DFT results

Compound  Case  Theory  Remark  Vertical level above valence band of orthorhombic HfO2 (charge -1 to 0) [eV]  Relaxation energy after the vertical transition (charge -1 to 0) [eV]  Mass-weighted displacement ΔQ between the charge states (0/-1) [amu^½ Å]
interstitial-type H defect near the interface of an orthorhombic HfO2(100) layer on non-crystalline SiO2  distance to interface 1 = 6.4 Å, in a-SiO2, CN(O) = 1 at q = +1, CN(Si) = 1 at q = -1  hybrid DFT (HSE06)  one site in one model; a metastable level; the H stays a proton, with its electrons on the stack's own atoms; its depth differs with its charge; this method missed its lab check; includes rebonding  0.80  2.93  11.6